Computed values

| Formula | Space group | Method | Result |
|---|---|---|---|
| C4H3O2N2I | P21 | r2SCAN+rVV10 | hole effective mass along the b axis 2.9 m_e; m_h at 2° to [100] 33 m_e |
| K₂RaTa₂O₇ | #139 | r²SCAN | effective hole mass parallel to the ab plane 1.5 m_e |
| Ba₂Bi₂O₂S₃ | #12 | r2SCAN+rVV10 | m_h* (7° from a*) 0.45 m_e; hole effective mass along the b axis 0.74 m_e; hole effective mass at 7 degrees from the crystallographic c direction 1.7 m_e |
| Rb₃Ba₂PaO₆ | #12 | r²SCAN | hole mass m_h at 15 degrees from [101] 2.0 m_e; hole effective mass along the b axis 2.1 m_e; hole mass m_h at 13 degrees from [101̄] 2.6 m_e |
| Rb2HgTiS4 | Fddd | r2SCAN+rVV10 | hole effective mass along a 0.83 m_e; effective hole mass along the crystallographic c axis 1.0 m_e; hole effective mass along the b axis 4.1 m_e |
| BaSr₃Co₄O₁₂ | #1 | r2SCAN+U | hole mass m_h at 13° off the b-axis 2.8 m_e; m_h* (2° from a*) 4.6 m_e; hole effective mass at 13° from the c* axis 12 m_e |
| KBeGaCl₄ | #11 | r2SCAN+rVV10 | hole effective mass along the b axis 1.1 m_e; effective mass of holes in the [101] direction 2.5 m_e; hole mass m_h at 20 degrees from [101̄] 19 m_e |
| Fr2RbTaPo4 | I-42m | r2SCAN+rVV10 | effective hole mass parallel to the ab plane 0.94 m_e; effective hole mass along the crystallographic c axis 1.2 m_e |
| Cs₆AtBr₅ | #12 | r2SCAN+rVV10 | hole mass m_h at 3 degrees from [101̄] 4.2 m_e; hole mass m_h at 3 degrees from [101] 30 m_e; hole effective mass along the b axis 32 m_e |
| FeVO₄-II | - | r2SCAN+U | hole effective mass along a 1.5 m_e; effective hole mass along the crystallographic c axis 2.6 m_e; hole effective mass along the b axis 2.8 m_e |
| Ta₄S₉Br₈ | #107 | r2SCAN+rVV10 | effective hole mass parallel to the ab plane 3.2 m_e |
| Y₂BiH₃ | #12 | r²SCAN | m_h at 7° to [100] 0.17 m_e; hole effective mass at 7° from the c* axis 0.23 m_e; hole effective mass along the b axis 0.51 m_e |
| C₁₄H₁₂CdN₆O₂S₂ | #14 | r2SCAN+rVV10 | effective hole mass along the crystallographic c axis 4.0 m_e; hole effective mass along the b axis 25 m_e |
| Na₂FeH₂F₈ | #12 | r2SCAN+U | m_h* (7° from a*) 8.0 m_e; hole effective mass along the b axis 12 m_e; hole effective mass at 7 degrees from the crystallographic c direction 19 m_e |
| YHBrCl | #160 | r2SCAN+rVV10 | effective hole mass parallel to the ab plane 1.9 m_e; effective hole mass along the crystallographic c axis 1.2 m_e |
| Tl₃LaY₂S₆ | #12 | r2SCAN+rVV10 | hole effective mass m_h* normal to the (001) plane 0.23 m_e; hole effective mass along a 0.60 m_e; hole effective mass along the b axis 0.60 m_e |
| C₃H₇NO₂ | #19 | r2SCAN+rVV10 | effective hole mass along the crystallographic c axis 12 m_e; hole effective mass along the b axis 22 m_e |
| NaLiUBr₆ | #163 | r2SCAN+U | effective hole mass parallel to the ab plane 8.9 m_e; effective hole mass along the crystallographic c axis 21 m_e |
| BaIn2ZrCl8 | P2/m | r2SCAN+rVV10 | hole effective mass at 15° from the c* axis 0.65 m_e; hole effective mass along the b axis 1.4 m_e; m_h at 15° to [100] 2.4 m_e |
| KTlF₄ | #144 | r²SCAN | effective hole mass parallel to the ab plane 42 m_e |
| Cs₆H₂BrF₃ | #12 | r2SCAN+rVV10 | hole effective mass along the b axis 8.5 m_e; hole effective mass at 2° from the c* axis 34 m_e |
| SnSbF₅ | #9 | r²SCAN | hole effective mass along the b axis 1.6 m_e; hole mass m_h at 9 degrees from [101] 1.7 m_e; hole mass m_h at 19 degrees from [101̄] 6.7 m_e |
| Pr₆N₃S₄Br | #62 | r²SCAN | hole effective mass along the b axis 0.72 m_e; hole effective mass along a 5.8 m_e |
| MoN2F4 | P-1 | r2SCAN+U+rVV10 | hole effective mass along a 22 m_e |